Formula & Space group & Method & Volume [Å³/atom] \\
\hline
LiCa₂AgP₂ & P6̄m2 & SOGGA11 & 21.2 \\